First-principles data

formula, symmetry, functional, volume [Å3/atom]
tetragonal Al₁₆CrTi₁₅, #123, DFT-r2SCAN, 16.1
tetragonal Fe₅W₈Ti₂, #136, DFT-PBEsol, 13.8